{"formula": "gas-phase reaction Co(OAc)3 → Co(OAc)2 + OAc", "xc": "a collision-limit estimate on CCSD(T)//PBE0-D3(BJ)", "remark": "not checked against measurements; the program warned about an electronic state", "log10 k∞ (s⁻¹), upper bound, 200 °C": -4.1, "log10 k∞ (s⁻¹), upper bound, 300 °C": 0.4, "log10 k∞ (s⁻¹), upper bound, 400 °C": 3.5}